[hybrid DFT (HSE06)] Ga5YN6 in P3m1, no. 156: calculated Eg (direct) = 2.969 eV
[MACE-MPA-0 (machine-learned potential)] AlCu in P4/mmm, +2.25% biaxial strain in the (001) plane: energy relative to the unstrained structure = 1.859 meV per atom, mean biaxial stress (tension positive) = 0.939 GPa
[DFT (PBEsol)] Al3In2As5 in R3m, no. 160, (0001) in-plane biaxial strain of -1.5%: lattice strain Δd/d0 of the (0001) planes = 0.880 %
[DFT (PBEsol)] PtBaSi3 in I4mm, no. 107, uniaxial strain ε = -1% along [001]: lowest zone-center optical phonon frequency (negative if imaginary) = 117.8 cm^-1